With PET-OMAD-S (machine-learned potential), we obtain for the Ba-Al-Zn compound Ba3Al2Zn (space group P4/mmm) an elastic constant C44 of 21.94 GPa and a Poisson's ratio (Hill average) of 0.273.

Calculations on KNaTiF6 (space group P312) with GGA-PBEsol yield a lowest optical phonon at the zone centre (negative if imaginary) of 59.87 cm⁻¹, a mean electronic relative permittivity of 2.027, a long-wavelength refractive index (mean over directions) of 1.424 and a birefringence (extraordinary less ordinary index) of -0.021.

Calculations on Hf3C2N (space group I4/mmm) with SevenNet-l3i5 (machine-learned potential) yield a bulk modulus of 255 GPa.

Calculations on copper cadmium chloride (Cu2CdCl4) (space group P-42m) with GGA-PBEsol yield an electron effective mass of 0.31 m_e.

As measured, unstrained CdSe (hexagonal, P63mc) has a band gap of 1.7 eV. With PBEsol+D3, we obtain for wurtzite cadmium selenide (space group P6_3mc) (uniaxial strain ∥ [11-20]: +0.75%) a calculated smallest direct gap of 0.465 eV.

Calculations on SrCaSc2P2O2 (space group Pm) with GGA-PBEsol yield a transverse speed of sound in a polycrystal of 1.794 km/s and an elastic Debye temperature of 216.4 K.

With r2SCAN+D3(BJ), we obtain for the Ta-Pt compound Ta5Pt (space group C2/m) a formation energy of -0.3 eV/atom.

Calculations on MgZnSSe (space group R3m) (ε_biax = -2.4% in the (10-10) plane) with DFT-LDA yield a calculated band gap of 2.0 eV.

With GGA-PBEsol, we obtain for the Nb-Mo compound NbMo5 (space group P4/mmm) (remark: without LO-TO splitting) a highest zone-center phonon of 265 cm-1.

With GGA-PBEsol, we obtain for GeSn4C (space group Cm) (at 3 GPa) a calculated band gap of 0.0 eV.

With r2SCAN+rVV10, we obtain for magnesium cadmium zinc sulfide (MgCdZn2S4) (space group I-42m) (lattice fixed to that of MgCdZn2Se4) a calculated band gap of 2.0 eV.

With r²SCAN, we obtain for AlSiCN (space group P3m1) a lowest optical phonon at the zone centre (negative if imaginary) of 257.7 cm⁻¹, a mean lattice thermal conductivity at 300 K of 299.3 W/(m K), a lattice thermal conductivity across the c axis at 300 K of 331.4 W/(m K), a lattice thermal conductivity along the c axis at 300 K of 235.0 W/(m K) and a mean lattice thermal conductivity at 300 K with a single isotope of each element of 308.7 W/(m K).